DFT results

LaSbO4 in I41/a by optB88-vdW (remark: doubtful: it includes the strain energy of another functional's geometry) -> formation energy from the elements -2.43 eV atom⁻¹